Relaxed structures from a DFT study of these cases:
- a Si dangling bond (backed by three C) with added SH near the interface of Al2O3 on 4H-SiC(0001)
- a Si dangling bond (backed by three C) near the interface of Al2O3 on 4H-SiC(0001)

They can include metastable forms and reference structures, such as a clean host or a free molecule. Learned potentials proposed many of the starting structures, and made any amorphous part.

A periodic cell (Al50C75H4O81SSi75), relaxed in HSE06:
286
Lattice="11.0974 0 0 -0.4268 11.0892 0 0.2194 0.2714 24.2736" pbc="T T T"
C 8.169 0.79 0.128
C 10.322 3.079 0.223
C 7.31 3.742 0.211
C 4.278 4.433 0.178
C 6.48 6.65 0.227
C 0.43 8.203 0.208
C 5.579 9.621 0.186
C 0.051 0.082 0.287
C 5.17 1.513 0.317
C 3.426 7.514 0.282
C 8.671 8.906 0.256
C 2.582 10.476 0.27
C 2.21 2.333 0.37
C 1.288 5.234 0.371
C 9.457 5.974 0.426
Si 6.479 0.259 0.806
Si 8.603 2.516 0.79
Si 5.605 3.266 0.843
Si 4.735 6.187 0.768
Si 6.888 8.396 0.794
Si 0.455 1.835 0.877
Si 7.728 5.444 0.901
Si 1.699 7.013 0.867
Si 3.915 9.207 0.906
Si 0.87 9.894 0.883
Si 8.995 10.675 0.855
Si 3.487 1.068 0.981
Si 2.633 4.052 1
Si 9.909 7.696 0.988
Si 10.704 4.737 1.054
C 6.47 0.294 2.721
C 8.601 2.52 2.72
C 5.606 3.269 2.746
C 4.738 6.224 2.703
C 6.907 8.436 2.712
C 3.476 1.057 2.824
C 0.493 1.801 2.771
C 2.62 4.025 2.844
C 7.734 5.47 2.786
C 1.752 6.968 2.771
C 9.882 7.705 2.841
C 3.892 9.205 2.777
C 0.917 9.922 2.773
C 9.024 10.665 2.752
C 10.719 4.741 2.883
Si 1.759 0.556 3.408
Si 9.871 1.301 3.384
Si 6.894 2.026 3.357
Si 3.917 2.789 3.425
Si 8.998 4.233 3.425
Si 6.021 4.996 3.383
Si 3.05 5.762 3.406
Si 8.162 7.203 3.403
Si 5.188 7.948 3.354
Si 2.191 8.69 3.405
Si 10.302 9.439 3.411
Si 7.317 10.16 3.37
Si 4.348 10.909 3.407
Si 0.913 3.51 3.45
Si 0.064 6.48 3.454
C 1.769 0.557 5.294
C 9.877 1.302 5.282
C 6.889 2.03 5.263
C 3.912 2.781 5.305
C 0.921 3.513 5.323
C 9.014 4.247 5.309
C 6.029 5 5.281
C 3.055 5.751 5.295
C 0.067 6.478 5.327
C 8.166 7.212 5.294
C 5.186 7.952 5.263
C 2.2 8.689 5.295
C 10.307 9.441 5.297
C 7.316 10.162 5.268
C 4.339 10.907 5.29
Si 6.471 0.306 5.904
Si 3.484 1.048 5.904
Si 0.49 1.785 5.916
Si 8.586 2.522 5.909
Si 5.624 3.273 5.907
Si 2.633 4.023 5.913
Si 10.729 4.749 5.926
Si 7.739 5.489 5.916
Si 4.761 6.236 5.914
Si 1.775 6.97 5.936
Si 9.875 7.714 5.921
Si 6.888 8.444 5.911
Si 3.909 9.182 5.914
Si 0.922 9.918 5.915
Si 9.017 10.665 5.902
C 6.466 0.304 7.791
C 3.491 1.049 7.78
C 0.5 1.784 7.799
C 8.583 2.523 7.793
C 5.632 3.279 7.793
C 2.639 4.027 7.79
C 10.735 4.753 7.804
C 7.754 5.496 7.798
C 4.766 6.239 7.803
C 1.776 6.961 7.82
C 9.879 7.717 7.799
C 6.887 8.446 7.799
C 3.905 9.186 7.811
C 0.93 9.908 7.795
C 9.014 10.665 7.783
Si 8.16 0.797 8.434
Si 5.199 1.549 8.409
Si 2.237 2.299 8.384
Si 10.29 3.023 8.387
Si 7.335 3.785 8.442
Si 4.351 4.511 8.418
Si 1.347 5.236 8.442
Si 9.458 5.998 8.438
Si 6.479 6.719 8.445
Si 3.482 7.463 8.45
Si 0.489 8.186 8.443
Si 8.592 8.941 8.433
Si 2.626 10.427 8.441
Si 10.732 11.122 8.389
Si 5.612 9.671 8.452
C 8.14 0.791 10.338
C 5.201 1.565 10.28
C 2.249 2.316 10.264
C 10.282 3.008 10.254
C 4.361 4.505 10.312
C 9.481 6.01 10.316
C 6.489 6.711 10.327
C 3.472 7.459 10.349
C 0.496 8.174 10.335
C 8.588 8.949 10.312
C 10.735 11.106 10.259
C 7.357 3.804 10.357
C 1.345 5.219 10.352
C 5.601 9.664 10.356
C 2.623 10.447 10.351
Si 0.506 1.774 10.656
Si 3.509 1.096 10.942
Si 8.588 2.51 10.899
Si 5.657 3.279 10.893
Si 2.66 4.029 10.906
Si 10.706 4.726 10.931
Si 4.787 6.236 10.932
Si 0.92 9.891 10.944
Si 9.016 10.664 10.915
Si 6.419 0.303 10.974
Si 7.809 5.549 11.024
Si 1.766 6.936 10.962
Si 9.87 7.737 10.967
Si 6.89 8.429 10.989
Si 3.89 9.186 10.955
H 4.761 6.2 12.421
O 10.593 4.583 12.516
O 6.18 0.347 12.597
O 3.687 1.227 12.622
O 8.497 2.466 12.568
O 5.672 3.228 12.567
O 2.82 4.057 12.597
O 1.826 6.885 12.625
O 9.741 7.902 12.617
O 6.912 8.273 12.582
O 3.756 9.292 12.603
O 0.871 9.677 12.585
O 9.111 10.727 12.552
S 0.734 1.562 12.69
O 8.027 5.7 12.655
H 0.975 2.874 12.846
Al 4.112 2.991 13.515
Al 4.238 10.861 13.464
Al 8.092 7.408 13.566
Al 9.341 4.162 13.697
Al 1.98 8.513 13.677
Al 10.093 9.447 13.716
Al 9.602 1.112 13.779
Al 6.937 2.39 13.762
Al 2.525 5.434 13.945
O 10.183 2.72 14.431
O 7.941 1.044 14.584
O 5.149 2.014 14.634
O 7.701 3.825 14.58
O 8.66 8.859 14.623
O 2.686 10.149 14.601
O 10.332 11.059 14.597
O 3.921 4.421 14.722
O 2.841 7.094 14.727
O 0.459 8.824 14.79
O 1.234 4.542 14.989
O 9.723 5.36 15.024
Al 0.997 10.986 14.958
O 5.108 10.533 15.146
O 1.92 1.606 15.163
O 7.532 6.827 15.243
Al 0.646 2.797 15.253
Al 7.9 5.165 15.736
Al 6.677 11.211 15.779
Al 0.09 5.517 15.982
Al 3.79 9.634 16.065
Al 4.718 1.373 16.222
Al 8.109 8.375 16.232
Al 4.417 4.392 16.419
Al 2.817 7.171 16.485
O 0.949 6.904 16.617
Al 0.344 8.622 16.63
O 0.534 10.603 16.703
O 10.928 2.384 16.804
O 6.202 4.389 16.769
O 4.512 8.018 16.816
O 6.377 1.396 16.891
O 2.294 8.883 16.861
O 7.344 10.025 16.894
O 3.45 11.127 17.045
O 4.033 2.771 17.132
O 9.671 8.441 17.173
O 8.863 5.073 17.31
O 3.224 5.537 17.259
Al 0.212 0.89 17.605
O 0.303 4.728 17.641
Al 6.814 2.954 17.702
O 7.269 7.449 17.723
Al 9.994 3.586 17.829
Al 1.914 10.423 17.886
O 8.484 2.641 18.13
Al 5.605 7.787 18.201
O 1.818 1.065 18.42
Al 1.85 5.163 18.409
Al 8.623 6.482 18.362
Al 3.248 2.094 18.562
O 9.622 11.243 18.598
O 0.564 9.032 18.659
Al 7.12 10.313 18.689
O 5.537 9.482 18.891
Al 9.885 9.04 19.008
O 2.337 3.54 19.183
Al 9.116 1.481 19.44
O 10.55 2.689 19.35
O 6.13 3.463 19.368
O 9.806 7.221 19.431
O 2.7 9.965 19.364
O 4.574 1.186 19.487
O 5.346 6.459 19.513
O 7.34 0.806 19.571
O 8.175 9.292 19.624
O 1.688 6.421 19.685
Al 4.303 10.471 19.674
O 8.118 5.506 19.765
Al 6.46 5.115 19.945
Al 1.769 8.401 19.858
Al 0.986 2.842 20.134
Al 5.9 2.046 20.457
O 3.354 8.101 20.641
Al 9.423 6.281 20.931
O 10.194 9.682 20.971
O 1.496 1.372 21.063
Al 4.427 6.88 21.061
O 9.594 1.133 21.232
O 0.7 4.186 21.218
Al 1.513 5.813 21.434
Al 8.501 9.182 21.423
O 4.503 10.312 21.438
Al 11.137 0.253 21.501
O 1.36 9.098 21.534
O 4.413 2.549 21.616
O 3.426 5.464 21.611
O 11.021 6.843 21.736
O 8.277 7.392 21.72
O 7.196 2.338 21.793
O 6.441 5.143 21.784
O 5.724 7.864 21.857
O 9.247 4.694 22.017
Al 3.019 9.329 22.047
O 7.25 10.347 21.983
Al 2.972 1.444 22.133
Al 8.236 0.932 22.394
Al 7.657 3.954 22.517
Al -0.018 8.528 22.53
Al 5.734 9.58 22.497
Al 3.943 4.06 22.623
Al 6.881 6.777 22.573
Al 10.844 4.228 22.744
O 2.761 10.967 23.046
O 0.39 0.32 23.15
O 3.543 8.072 23.15
O 9.35 9.138 23.134
O 2.608 2.819 23.191
O 1.229 5.277 23.236
H 5.364 1.779 23.497
H 9.729 6.295 23.612

A periodic cell (Al50C75H4O81SSi75, charge +3, net moment 1 μB), relaxed in HSE06:
286
Lattice="11.0974 0 0 -0.4268 11.0892 0 0.2194 0.2714 24.2736" pbc="T T T"
C 8.161 0.797 0.126
C 0.057 0.024 0.248
C 10.302 3.071 0.214
C 7.298 3.749 0.214
C 4.271 4.433 0.18
C 6.49 6.667 0.228
C 0.441 8.181 0.201
C 8.721 8.909 0.229
C 5.581 9.629 0.186
C 5.158 1.516 0.32
C 3.429 7.51 0.277
C 2.582 10.469 0.27
C 2.195 2.313 0.363
C 1.282 5.215 0.354
C 9.453 5.973 0.425
Si 6.461 0.267 0.816
Si 8.584 2.53 0.801
Si 5.594 3.269 0.849
Si 4.734 6.189 0.772
Si 6.867 8.412 0.814
Si 0.432 1.857 0.882
Si 7.724 5.45 0.908
Si 1.708 6.991 0.863
Si 3.914 9.201 0.908
Si 0.888 9.855 0.897
Si 8.946 10.712 0.897
Si 3.477 1.061 0.989
Si 2.624 4.044 1
Si 9.931 7.682 1.001
Si 10.7 4.736 1.05
C 6.459 0.299 2.729
C 8.589 2.523 2.726
C 4.731 6.226 2.706
C 6.903 8.444 2.719
C 3.463 1.055 2.83
C 0.476 1.788 2.764
C 5.593 3.271 2.751
C 2.608 4.02 2.844
C 7.726 5.473 2.79
C 1.746 6.962 2.77
C 9.878 7.705 2.847
C 3.884 9.206 2.78
C 0.907 9.917 2.778
C 9.011 10.666 2.761
C 10.711 4.738 2.88
Si 1.751 0.552 3.416
Si 9.855 1.31 3.398
Si 6.88 2.031 3.364
Si 3.905 2.787 3.431
Si 8.988 4.238 3.429
Si 6.011 4.998 3.385
Si 3.042 5.756 3.411
Si 8.155 7.204 3.408
Si 5.176 7.948 3.36
Si 2.185 8.685 3.413
Si 10.295 9.437 3.421
Si 7.297 10.166 3.388
Si 4.335 10.911 3.417
Si 0.904 3.509 3.452
Si 0.06 6.476 3.459
C 1.755 0.559 5.305
C 9.867 1.306 5.293
C 6.877 2.035 5.269
C 3.897 2.781 5.313
C 0.908 3.51 5.329
C 9.004 4.252 5.314
C 6.016 5.004 5.283
C 3.042 5.747 5.305
C 0.057 6.48 5.334
C 8.155 7.22 5.298
C 5.175 7.957 5.27
C 2.188 8.692 5.307
C 10.296 9.446 5.307
C 7.307 10.17 5.282
C 4.326 10.912 5.304
Si 6.458 0.314 5.913
Si 3.468 1.053 5.919
Si 0.479 1.786 5.929
Si 8.573 2.528 5.909
Si 5.608 3.276 5.904
Si 2.619 4.017 5.924
Si 10.719 4.751 5.926
Si 7.724 5.496 5.908
Si 4.749 6.24 5.915
Si 1.766 6.971 5.941
Si 9.864 7.718 5.921
Si 6.875 8.451 5.915
Si 3.899 9.187 5.924
Si 0.909 9.922 5.928
Si 9.008 10.671 5.917
C 6.455 0.315 7.805
C 3.469 1.055 7.807
C 0.483 1.791 7.825
C 8.57 2.533 7.798
C 5.612 3.282 7.79
C 2.622 4.018 7.817
C 10.726 4.758 7.816
C 7.737 5.506 7.793
C 4.751 6.246 7.806
C 1.767 6.968 7.831
C 9.868 7.726 7.804
C 6.874 8.458 7.809
C 3.896 9.195 7.826
C 0.914 9.917 7.818
C 9.007 10.676 7.808
Si 8.146 0.812 8.439
Si 5.181 1.556 8.414
Si 2.209 2.291 8.425
Si 10.273 3.028 8.386
Si 7.31 3.793 8.416
Si 4.339 4.517 8.415
Si 1.344 5.244 8.439
Si 9.44 6.007 8.414
Si 6.461 6.731 8.434
Si 0.479 8.192 8.448
Si 8.579 8.949 8.435
Si 10.724 11.137 8.42
Si 3.474 7.473 8.455
Si 5.603 9.687 8.464
Si 2.613 10.428 8.457
C 5.184 1.572 10.291
C 10.252 3.039 10.277
C 7.32 3.819 10.323
C 4.348 4.517 10.305
C 9.46 6.016 10.306
C 6.473 6.73 10.324
C 0.485 8.179 10.348
C 8.58 8.958 10.322
C 10.727 11.137 10.317
C 8.137 0.822 10.361
C 2.214 2.304 10.355
C 1.347 5.229 10.371
C 3.47 7.474 10.362
C 5.602 9.692 10.385
C 2.609 10.444 10.374
Si 0.445 1.805 10.747
Si 10.712 4.759 10.826
Si 8.549 2.554 10.887
Si 5.629 3.291 10.886
Si 2.668 4.038 10.934
Si 4.774 6.243 10.933
Si 9.005 10.674 10.911
Si 6.421 0.338 10.985
Si 3.504 1.082 10.959
Si 7.768 5.548 10.955
Si 1.772 6.955 10.973
Si 9.86 7.743 10.952
Si 6.881 8.442 10.993
Si 3.892 9.201 10.973
Si 0.911 9.892 10.973
H 4.766 6.207 12.425
O 10.522 4.688 12.515
O 9.11 10.716 12.546
O 6.24 0.463 12.638
O 3.672 1.206 12.64
O 8.462 2.654 12.566
O 5.661 3.231 12.562
O 2.916 4.13 12.605
O 8.006 5.634 12.62
O 1.848 6.867 12.641
O 9.741 7.839 12.618
O 6.914 8.263 12.59
O 3.794 9.319 12.622
O 0.866 9.617 12.613
S 0.895 2.024 12.795
H 0.181 4.699 13.121
Al 4.129 2.996 13.53
Al 8.95 4.309 13.495
Al 4.268 10.884 13.487
Al 8.11 7.472 13.578
Al 6.89 2.289 13.711
Al 2.015 8.477 13.712
Al 10.261 9.31 13.721
Al 9.609 0.8 13.868
O 10.685 2.327 13.87
Al 2.658 5.468 13.93
O 10.519 10.957 14.51
O 8.017 1.021 14.621
O 5.152 1.957 14.619
O 7.623 3.753 14.609
O 8.716 8.894 14.619
O 2.693 10.128 14.621
O 2.917 7.092 14.738
O 3.97 4.406 14.761
O 1.222 4.56 14.829
O 0.489 8.622 14.805
O 9.739 5.069 14.95
Al 1.128 11.047 15.006
O 5.137 10.5 15.139
Al 0.811 2.808 15.222
O 7.667 6.776 15.216
O 2.09 1.64 15.258
Al 7.879 5.094 15.795
Al 6.678 11.191 15.801
Al 0.077 5.468 15.944
Al 3.821 9.607 16.085
Al 4.713 1.371 16.23
Al 8.154 8.37 16.231
Al 4.481 4.401 16.454
Al 2.853 7.15 16.501
O 10.808 2.318 16.555
O 0.973 6.821 16.643
Al 0.383 8.563 16.649
O 0.559 10.623 16.689
O 6.282 4.4 16.803
O 4.538 8.008 16.822
O 6.391 1.385 16.879
O 2.305 8.854 16.867
O 7.372 10.007 16.887
O 3.467 11.109 17.044
O 4.106 2.783 17.161
O 9.7 8.396 17.168
O 9.001 5.12 17.273
O 3.275 5.524 17.263
O 0.418 4.571 17.518
Al 0.211 0.943 17.604
Al 6.819 2.915 17.743
Al 10.028 3.554 17.736
O 7.288 7.429 17.683
Al 1.914 10.425 17.89
O 8.514 2.667 18.123
Al 5.634 7.781 18.207
Al 8.675 6.512 18.347
O 1.838 1.098 18.394
Al 1.882 5.145 18.384
Al 3.288 2.103 18.577
O 0.578 9.03 18.639
O 9.634 11.195 18.557
Al 7.126 10.305 18.68
O 5.545 9.481 18.887
Al 9.898 9.063 18.998
O 10.674 2.553 19.166
O 2.381 3.54 19.201
Al 9.136 1.45 19.402
O 6.144 3.461 19.38
O 9.834 7.24 19.442
O 2.695 9.978 19.371
O 7.377 0.807 19.532
O 4.597 1.182 19.497
O 5.366 6.462 19.509
O 8.174 9.272 19.602
O 8.142 5.515 19.728
O 1.682 6.397 19.659
Al 4.307 10.461 19.681
Al 1.774 8.391 19.846
Al 6.486 5.125 19.939
Al 1.02 2.808 20.109
Al 5.891 2.064 20.484
O 3.356 8.096 20.628
Al 9.429 6.279 20.923
O 10.183 9.681 20.961
O 1.496 1.348 21.093
Al 4.433 6.877 21.058
O 9.621 1.162 21.2
O 0.665 4.151 21.178
Al 1.514 5.779 21.407
Al 8.49 9.176 21.389
O 4.495 10.318 21.449
O 1.354 9.094 21.521
Al 10.717 11.326 21.465
O 4.418 2.555 21.62
O 3.422 5.458 21.599
O 11.034 6.82 21.732
O 8.298 7.399 21.728
O 7.2 2.334 21.795
O 6.458 5.155 21.775
O 5.733 7.873 21.849
O 9.241 4.692 22.008
Al 3.016 9.318 22.042
O 7.263 10.354 21.971
Al 3.008 1.436 22.131
Al 8.252 0.94 22.376
Al 7.653 3.959 22.52
Al 0.007 8.486 22.524
Al 5.74 9.586 22.493
Al 3.933 4.067 22.628
Al 6.889 6.786 22.572
Al 10.834 4.216 22.726
O 3.546 8.066 23.145
O 2.719 10.958 23.052
O 2.605 2.8 23.192
O 1.231 5.239 23.216
O 9.345 9.138 23.15
O -0.165 11.3 23.166
H 5.358 1.78 23.5
H 9.722 6.296 23.611
